Simulation summary

formula & system & functional & remark & result \\
\hline
hydroxylated (101) face of α-cristobalite SiO2 with 4.9 OH nm⁻² present as single silanols & band of the O-H stretch of weakly hydrogen-bonded OH bonded to Si (the higher in wavenumber of 2 such; 2 modes per cell) at the reacting site after the step O-H* + HfBr4 → O-HfBr3* + HBr, 1.6 nm² cell & DFT-PBEsol & not checked against measurements; the product may have lower forms & infrared intensity (per cell, field normal to the surface) 180 km/mol \\
hydroxylated monoclinic HfO2(-111) with terminal and bridging OH densities of 2.3 and 2.3 nm⁻² respectively & band of the bend of OH bonded to two Hf (the 4th highest in wavenumber of 4 such; one mode per cell) at the reacting site before the step (O)2HfCl2* + H2O → (O)2HfCl(OH)* + HCl (earlier: HfCl4 binds at O-H and loses Cl as HCl, then the grafted group loses Cl as HCl to another O-H), 1.3 nm² cell & r2SCAN+rVV10 & not checked against measurements & infrared intensity (per cell, field normal to the surface) 31 km/mol \\
hydroxylated alpha-Al2O3 (0001) carrying 15.3 × 10¹⁴ bridging OH/cm² & band of the bend of OH bonded to two Al and Mo (the 3rd highest in wavenumber of 4 such; one mode per cell) at the reacting site after the step O-H* + MoOCl4 → O-MoOCl3* + HCl, 1.4 nm² cell & DFT-PBEsol & not checked against measurements; the product may have lower forms & infrared intensity (per cell, field normal to the surface) 0.0 km/mol \\
otherwise clean Si(001)-(2×1) surface & band of the bend of GeH bonded to Ge and two Si (4 modes per cell) at the reacting site before the step H* + H* → H2(g) (at the two atoms of one dimer (Ge-H and Ge-H)), 2.4 nm² cell & rev-vdW-DF2 & not checked against measurements & infrared intensity (per cell, field normal to the surface) 0.3 km/mol \\
bare AlN(10-10) & band of the rock of CH3 bonded to N (the 2nd highest in wavenumber of 4 such; one mode per cell) at the reacting site after the step SiMe3(NMe2) → SiMe3* + NMe2*, 0.9 nm² cell & r2SCAN+rVV10 & not checked against measurements; the product may have lower forms & infrared intensity (per cell, field normal to the surface) 0.8 km/mol \\
β-Si3N4(0001) with 6.0 NH2/nm² and 6.0 NH/nm² & band of the bend of NH bonded to two Si (one mode per cell) at the reacting site after the step N-MoF5* + NH3 → N-MoF4(NH2)* + HF (earlier: MoF6 binds at N-H and loses F as HF; one surface proton had also moved), 1.5 nm² cell & DFT-PBEsol & not checked against measurements; the product may have lower forms & infrared intensity (per cell, field normal to the surface) 2.9 km/mol \\
otherwise hydrogen-saturated 2×1 germanium (001) surface & band of the antisymmetric Ge-H stretch of GeH3 bonded to Ge (2 modes per cell) at the reacting site before the step GeH3* → GeH* + H2(g) (at the two atoms of one dimer (Ge-GeH3 and Ge-H)), 2.6 nm² cell & DFT-PBEsol & not checked against measurements; rough, from few k-points & infrared intensity (per cell, summed over both in-plane directions) 290 km/mol \\